Simulation summary

Crystal; Symmetry; Case; Theory; Remark; log₁₀ solubility of Cl (Cl/host atomic ratio) at 100 °C; log₁₀ solubility of Cl (Cl/host atomic ratio) at 400 °C; log₁₀ solubility of Cl (Cl/host atomic ratio) at 800 °C
VN (vanadium mononitride); No. 187; Cl_{i} center, Cl kicks out one N and occupies its site, HCl and H2 partial pressures of 1 bar each, neglecting compound formation; r2SCAN+rVV10 on rescaled r2SCAN geometries; "not checked against measurements; the lowest interstitial has a host atom off its site, which may take a high barrier to reach; in the undisturbed crystal it would dissolve less, bind to vacancies much more strongly and perhaps move faster; the small cell strains the interstitial, raising its energy"; -134.2; -76.7; -50.0